Calculated properties

- gas-phase silylation Ta((CH₃)₃CN)(N(CH₃)₂)3 + SiH₂Cl₂ → Ta((CH₃)₃CN)(N(CH₃)₂)2(SiHCl₂) + HN(CH₃)₂: ωB97M-V//ωB97X-D3(BJ) κ_Eckart (highest TS, 100 °C) 1.4, κ_Eckart (highest TS, 200 °C) 1.2, κ_Eckart (highest TS, 300 °C) 1.1, κ_Eckart (highest TS, 400 °C) 1.1
- gas-phase protolysis WH2Cp2 + HN(CH3)2 → WH(N(CH3)2)Cp2 + H2: ωB97M-V//ωB97X-D3(BJ) κ_Eckart (highest TS, 100 °C) 1.3, κ_Eckart (highest TS, 200 °C) 1.2, κ_Eckart (highest TS, 300 °C) 1.1, κ_Eckart (highest TS, 400 °C) 1.1
- abstraction SiCl(CH₃)₃(g) + GeH₃(g) → Si(CH₃)₃(g) + GeH₃Cl(g): ωB97M-V//ωB97X-D3(BJ) κ_Eckart (highest TS, 100 °C) 1, κ_Eckart (highest TS, 200 °C) 1, κ_Eckart (highest TS, 300 °C) 1, κ_Eckart (highest TS, 400 °C) 1
- gas-phase oxidative addition of CH₃CH₂I at Rh(C₂H₄)₂(acac) to form Rh(C₂H₄)₂(C₂H₅)(acac)I, acac: acetylacetonate: ωB97M-V//ωB97X-D3(BJ) κ_Eckart (highest TS, 100 °C) 1.1, κ_Eckart (highest TS, 200 °C) 1.1, κ_Eckart (highest TS, 300 °C) 1, κ_Eckart (highest TS, 400 °C) 1
- gas-phase protolysis Rh(cod)Cp + HBr → Rh(cod)Br + CpH, cod: 1,5-cyclooctadiene: ωB97M-V//ωB97X-D3(BJ) κ_Eckart (highest TS, 100 °C) 1, κ_Eckart (highest TS, 200 °C) 1, κ_Eckart (highest TS, 300 °C) 1, κ_Eckart (highest TS, 400 °C) 1
- gas-phase abstraction Ir(acac)(cod) + CH3 → Ir(cyclo[CH2CH2CHCHCH2CHCHCH])(acac) + CH4, acac: acetylacetonate, cod: 1,5-cyclooctadiene: ωB97M-V//ωB97X-D3(BJ) κ_Eckart (highest TS, 100 °C) 6.2, κ_Eckart (highest TS, 200 °C) 2.9, κ_Eckart (highest TS, 300 °C) 2.1, κ_Eckart (highest TS, 400 °C) 1.7
- the gas-phase protolysis Ga(C2H5)3 + CH3CH2OH → Ga(CH3CH2O)(C2H5)2 + C2H6: ωB97M-V//ωB97X-D3(BJ) κ_Eckart (highest TS, 100 °C) 3.6, κ_Eckart (highest TS, 200 °C) 2.2, κ_Eckart (highest TS, 300 °C) 1.7, κ_Eckart (highest TS, 400 °C) 1.5
- gas-phase protolysis MoCp2Cl2 + CH3OH → Mo(CH3O)Cp2Cl + HCl: ωB97M-V//ωB97X-D3(BJ) κ_Eckart (highest TS, 100 °C) 1, κ_Eckart (highest TS, 200 °C) 1, κ_Eckart (highest TS, 300 °C) 1, κ_Eckart (highest TS, 400 °C) 1
- the gas-phase ligand exchange AlF3 + SiH(CH3)3 → AlHF2 + SiF(CH3)3: ωB97M-V//ωB97X-D3(BJ) κ_Eckart (highest TS, 100 °C) 1, κ_Eckart (highest TS, 200 °C) 1, κ_Eckart (highest TS, 300 °C) 1, κ_Eckart (highest TS, 400 °C) 1
- homogeneous gas-phase protolytic reaction between SiHCl₂OCH₃ and CH₃OH producing SiCl₂(OCH₃)₂ and H₂: ωB97M-V//ωB97X-D3(BJ) κ_Eckart (highest TS, 100 °C) 3.9, κ_Eckart (highest TS, 200 °C) 2.1, κ_Eckart (highest TS, 300 °C) 1.6, κ_Eckart (highest TS, 400 °C) 1.4
- gas-phase abstraction Sc(acac)3 + CH3 → Sc(CH3C(O)CHC(CH2)O)(acac)2 + CH4, acac: acetylacetonate: ωB97M-V//ωB97X-D3(BJ) κ_Eckart (highest TS, 100 °C) 7.7, κ_Eckart (highest TS, 200 °C) 3.3, κ_Eckart (highest TS, 300 °C) 2.2, κ_Eckart (highest TS, 400 °C) 1.8
- gas-phase silylation reaction GeH₄ + Si₂Cl₆ → GeH₃SiCl₃ + SiHCl₃: ωB97M-V//ωB97X-D3(BJ) κ_Eckart (highest TS, 100 °C) 1.1, κ_Eckart (highest TS, 200 °C) 1, κ_Eckart (highest TS, 300 °C) 1, κ_Eckart (highest TS, 400 °C) 1
- the gas-phase ligand exchange SiH2I2 + Ga(CH3)3 → SiHI2CH3 + GaH(CH3)2: ωB97M-V//ωB97X-D3(BJ) κ_Eckart (highest TS, 100 °C) 1, κ_Eckart (highest TS, 200 °C) 1, κ_Eckart (highest TS, 300 °C) 1, κ_Eckart (highest TS, 400 °C) 1
- gas-phase addition Mo((CH3)3CN)2Cl2 + N2H4 → Mo((CH3)3CNH)((CH3)3CN)(NH2NH)Cl2: ωB97M-V//ωB97X-D3(BJ) (ωB97X-V for some structures) κ_Eckart (highest TS, 100 °C) 7.4, κ_Eckart (highest TS, 200 °C) 3.1, κ_Eckart (highest TS, 300 °C) 2.1, κ_Eckart (highest TS, 400 °C) 1.7